[CCSD(T)//ωB97X-D3(BJ)] gas-phase dissociative attachment (e + NbF5(AsH3) → AsH3 + NbF5⁻) (remark: not checked against measurements): thermodynamic threshold energy at 0 K = -1.51 eV